Computed values

| Formula | Space group | System | Method | Result |
|---|---|---|---|---|
| GeO8SiTi2 | #119 | in the Sn2SiGeO8 lattice | DFT (r2SCAN) | mean nearest-neighbour distance 1.768 Å; avg. 1NN shell distance (Ti site) 2.119 Å |
| HfAgZnIn | P4mm | - | hybrid DFT (HSE06) | calculated bandgap energy 0.00 eV |